Calculated properties

Q: What does HSE06 hybrid DFT give for interstitial O near the interface of amorphous HfO2 on amorphous Al2O3 (5.8 Å into the amorphous HfO2 from interface 1, bonded to 3 Hf + 1 O at charge +2, bonded to 4 Hf at charge -2) (remark: one site in one model; this method missed its lab check)?
A: The isotropic O-17 hyperfine coupling of the atom with the most spin (charge state +1) is -54.1 MHz.

Task: estimate the HSE06 hybrid DFT result for O_i point defect near the interface of a-ZrO2 on a-SiO2 (distance to interface 1 = 0.8 Å, in a-ZrO2, CN(O) = 2 at q = +2, CN(Zr) = 3 at q = -2) (remark: one site in one model; its depth differs with its charge; this method missed its lab check).
Answer: isotropic O-17 hyperfine coupling of the atom with the most spin (charge state +1) -55.5 MHz

Task: estimate the HSE06 hybrid DFT result for O_i point defect near the interface of a-HfO2 on a-InGa3Zn2O8 (depth 1.0 Å in a-InGa3Zn2O8 from interface 2, q = +2: 1 Hf, 1 In and 2 O neighbours, q = -2: 2 Hf and 1 In neighbours) (remark: one site in one model; this method missed its lab check).
Answer: isotropic O-17 hyperfine coupling of the atom with the most spin (charge state +1) -46.3 MHz

Task: estimate the HSE06 hybrid DFT result for interstitial O near the interface of amorphous SiO2 on amorphous InGaZnO4 (model 2) (5.2 Å into the amorphous InGaZnO4 from interface 2, bonded to 1 O at charge +2, bonded to 1 Si + 2 Zn at charge -2) (remark: one site in one model; its depth differs with its charge; this method missed its lab check).
Answer: isotropic O-17 hyperfine coupling of the atom with the most spin (charge state +2) -44.1 MHz